Computed values

| Crystal | Symmetry | Theory | Result |
|---|---|---|---|
| NaTl3Mo2O8 | P-3m1 | DFT (r2SCAN) | mn* parallel to the (001) plane 2.1 m_e; electron effective mass me* along the c direction 2.4 m_e |
| tetragonal IrNiBaP2 | I-4m2 | DFT (r2SCAN) | width of the hyperbolic region 0.00 eV; mean ε2 over 800–2500 nm (interband only, no Drude term) 20 |
| NpO2I | P21/m | r2SCAN+rVV10 | net magnetic moment μ 0.00 Bohr magnetons per atom |
| orthorhombic RhK2Br5 | Cmcm | r2SCAN+rVV10 | mean Bader atomic volume of potassium 21.7 Å^3; mean Bader atomic volume of rhodium 14.9 Å^3; mean Bader atomic volume of bromine 35.5 Å^3 |